Simulation summary

optB88-vdW//rev-vdW-DF2 predicts that H adatom on Al-terminated Ni₂Al₃(101̄1) (remark: the same calculation in rev-vdW-DF2 missed its lab check) has a ΔE_form, H₂(g) reference of -0.47 eV. optB88-vdW//rev-vdW-DF2 predicts that CH₃CHCH on Ir(100) (remark: the same calculation in rev-vdW-DF2 missed its lab check; some starts fell apart, so it may be short-lived) has a formation energy ΔEf with respect to gaseous CH₄ and H₂ of 1.58 eV. r2SCAN+rVV10//rev-vdW-DF2 predicts that Al(CH3) adsorbed on Al-terminated D023-ZrAl3(110) (remark: the same calculation in rev-vdW-DF2 missed its lab check) has a reaction energy of formation from solid aluminum, gaseous CH₄ and gaseous H₂ of 0.13 eV. r²SCAN predicts that a Ga-site vacancy close to the interface of SiO₂ on the polar GaN faces (depth 3.3 Å in GaN, interface 1, Ga-polar (0001) surface of GaN facing SiO₂, 4 N first neighbours, Fermi level at GaN VBM, relative to α-Ga) (remark: one site in one model; not converged with the cell's size; not checked against measurements) has an E_form(q = -2) of 8.90 eV and an E_form(q = -3) of 10.58 eV. rev-vdW-DF2 gives CH₂OH on Ru(101̄5) + 2.4 Me-amd/nm² precoverage (1.69 nm² cell, Me-amd: N,N'-dimethylacetamidinate) (remark: this method missed its lab check on clean surfaces) a reaction energy to form it from the gases CH₄, H₂O and H₂ of 0.86 eV. rev-vdW-DF2 gives the SiH₂CH₃ adsorbate on the Si termination of CoSi₂(111) with an existing CH₃ adlayer (5.4 CH₃ nm⁻²) (in-plane cell area 1.12 nm²) (remark: this method missed its lab check on clean surfaces; the surface itself rearranges) a reaction energy to form it from the gases CH₄, SiH₄ and H₂ of -0.53 eV and a change in adsorption energy relative to the clean surface (positive = weaker binding) of 0.10 eV. optB88-vdW//rev-vdW-DF2 gives SiH3 adsorbed on Ru/Si-terminated CsCl-type RuSi(110) precovered with 2.1 tmm per nm² (0.97 nm² cell, tmm: trimethylenemethane) (remark: the same calculation in rev-vdW-DF2 missed its lab check on clean surfaces) a formation energy ΔEf with respect to gaseous SiH₄ and H₂ of -1.35 eV and a change in adsorption energy relative to the clean surface (positive = weaker binding) of -0.14 eV. r2SCAN+rVV10//rev-vdW-DF2 predicts that CH3CH(CH2)CH3 adsorbed on Al-terminated θ-CuAl2(001) precovered with 2.7 (Cp) per nm² (in-plane cell area 1.83 nm²) (remark: the same calculation in rev-vdW-DF2 missed its lab check on clean surfaces; the layer rearranges into a higher form than its reference, and a lower one may exist) has a formation energy ΔEf with respect to gaseous CH₄ and H₂ of 3.21 eV. r²SCAN gives H interstitial in 3:1:2 (In:Sn:Zn) amorphous In-Sn-Zn oxide (average over sites, Fermi energy at the conduction band bottom, with respect to ½H₂) (remark: a learned potential made the glass; not checked against measurements; some of its traps are shallow in r2SCAN, and may ionise in a larger cell) an E_form, charge state -1 of 0.96 eV.